2H-aluminum nitride, Y_Al–Zn_Al center, charge 0, spin 1/2, about Cs symmetry, nucleus: N with 4 Al at 1.89 to 1.90 Å, 2.99 Å from the atom with the most spin, mean of 2 alike by PBEsol on HSE06 geometries → ¹⁴N isotropic hyperfine coupling constant 1.00 MHz, ¹⁴N anisotropic hyperfine constant b (A∥ = a + 2b) 1.19 MHz, ¹⁴N NQCC -0.13 MHz, site spin magnetisation (Voronoi-cell integration) 0.022 electrons